Computed values

MgAl₂O₄ spinel [Fd3̄m, No. 227], cerium replacing aluminum (Ce_Al) by r2SCAN with HSE06 band edges (remark: such peaks were too low in GaN; not checked against measurements) => emission peak energy for radiative hole capture in charge state 0 2.98 eV
tetragonal ZrSiO₄ [I4₁/amd, No. 141], cerium replacing silicon (Ce_Si) by r2SCAN with HSE06 band edges (remark: such peaks were too low in GaN; not checked against measurements) => emission peak energy for radiative hole capture in charge state -1 3.82 eV
cubic Cu₂O [Pn3̄m, No. 224], vanadium replacing copper by r2SCAN with HSE06 band edges (remark: a charge may not be stable; such peaks were too low in GaN; this method missed its lab check on levels) => emission peak energy for radiative hole capture in charge state 0 1.21 eV
zinc-blende AlP [F-43m], Rh on Al's site by r2SCAN with HSE06 band edges + a polaron self-interaction correction (remark: such peaks were too low in GaN) => vertical emission energy for radiative electron capture by the +1 state 1.10 eV
cubic Mg₃CdTe₄ [P4̄3m, No. 215], interstitial boron atom (Bᵢ), alloy with an ordered atomic arrangement by r2SCAN+rVV10 with HSE06 band edges (remark: a lower state may be missing; such peaks were too low in GaN) => emission peak energy for radiative hole capture in charge state 0 0.86 eV
zinc-blende CdS, platinum replacing cadmium (Pt_Cd) by r2SCAN with HSE06 band edges (remark: such peaks were too low in GaN) => vertical emission energy for radiative electron capture by the +1 state 0.94 eV
cubic ZnS, tin replacing sulfur (Sn_S) by r2SCAN with HSE06 band edges (remark: such peaks were too low in GaN) => vertical emission energy for radiative electron capture by the +1 state 1.29 eV
zinc-blende ZnTe, iridium replacing zinc (Ir_Zn) by r2SCAN+rVV10 with HSE06 band edges (remark: such peaks were too low in GaN) => emission peak energy for radiative hole capture in charge state -1 1.05 eV
stibnite (Sb₂S₃), tin replacing antimony (Sn_Sb), at the 4c position, 5 × S at ⟨d⟩ = 2.70 Å by r2SCAN+rVV10 with HSE06 band edges (remark: such peaks were too low in GaN; this method missed its lab check on levels) => vertical emission energy for radiative electron capture by the 0 state 0.80 eV
cubic Al₈SbAs₇ [F4̄3m, No. 216], interstitial titanium atom (Tiᵢ), alloy with an ordered atomic arrangement by r2SCAN with HSE06 band edges (remark: a lower state may be missing; such peaks were too low in GaN) => vertical emission energy for radiative electron capture by the +2 state 0.98 eV
Ga3AlP4 [P-43m], C on Al's site, an ordered alloy by r2SCAN with HSE06 band edges (remark: a charge may not be stable; such peaks were too low in GaN; this method missed its lab check on levels) => emission peak energy for radiative hole capture in charge state 0 0.68 eV
cubic InAl₃P₄ [P4̄3m, No. 215], interstitial iron atom (Feᵢ), alloy with an ordered atomic arrangement by r2SCAN with HSE06 band edges (remark: a lower state may be missing; such peaks were too low in GaN) => vertical emission energy for radiative electron capture by the +2 state 1.50 eV